[r²SCAN] monoclinic N3PSi4 (space group #12): volume = 14.2 Å³ per atom